Q: What does r2SCAN give for an O atom (neighbours In at 2.17 Å (which has 5 O), In at 2.18 Å (4 O), In at 2.25 Å (6 O), In at 2.51 Å (6 O); 2.57 Å from the defect) at an O vacancy holding one H (charge +1; as H on metal; the missing O was bonded to 3 In; nearest metals In at 2.0 Å, In at 2.1 Å, In at 2.5 Å, Ga at 3.2 Å and In at 3.5 Å) in indium gallium oxide (amorphous, 1 In per 1 Ga) (remark: such values missed their lab check; a learned potential made the glass)?
A: The ¹⁷O C_Q is 3.02 MHz and the asymmetry η_Q of the quadrupole coupling tensor is 0.70.

Task: estimate the HISS result for F_O in a-InGaZnO4 (cooling rate 270 K/ps) (O site, original bond lengths Ga–O 1.88 Å, In–O 2.18 Å, Ga–O 2.22 Å, In–O 2.30 Å, E_F at the CBM, referenced to ½F2 and ½O2) (remark: a learned potential made the glass; not checked against measurements; one site in one model; may include the glass's own relaxation; includes a lasting rearrangement of the glass).
Answer: energy of formation for charge state -1 0.12 eV